the transition state of the gas-phase oxidative addition TaHCp2 + NH3 → TaH2(NH2)Cp2 (via the spin-triplet route) was studied in ωB97X-D3(BJ), where its N···H separation in the bond undergoing cleavage equals 1.46 Å, its MBO(N–H) for the breaking bond equals 0.25, its length of the forming Ta–N bond equals 2.16 Å, its forming-bond Ta-N Mayer BO equals 0.73, its length of the forming Ta–H bond equals 1.95 Å and its forming-bond Ta-H Mayer BO equals 0.27.